Computed values

A Sn dopant on an As site (Sn<sub>As</sub>) (site 1 of 5) in monoclinic Ga<sub>2</sub>Al<sub>4</sub>PAs<sub>5</sub> in No. 8 (1 in 15) was studied in PET-MAD-S 1.6 (machine-learned potential), where its substitution energy equals 2.67 eV.